Computed values

formula	theory	remark	reaction barrier measured from the adsorbed reactant [eV]
breakdown of C₂H₅ already adsorbed on ruthenium (101̄1) into CH₃* and CH₂*	r2SCAN+rVV10//rev-vdW-DF2	the same calculation in rev-vdW-DF2 missed its lab check	0.98